* VSi2 (space group P6222), interstitial F, most stable site, F next to 1 Si and 2 V, F taken from F2 gas: PBEsol on rescaled r2SCAN geometries (remark: not checked against measurements) solution energy (without zero-point energy) 1.48 eV, solution energy (with zero-point energy from r2SCAN) 1.53 eV
* non-crystalline MgSiO3, one He atom, most stable site in a single supercell, center 2.37 Å from the nearest unperturbed host atom, shortest guest–host distance d(He–O) = 2.48 Å: PBE0-D3(BJ) on r2SCAN+rVV10 geometries (remark: not checked against measurements; a learned potential made the glass) solution energy (from the free gas, negative if bound) 0.09 eV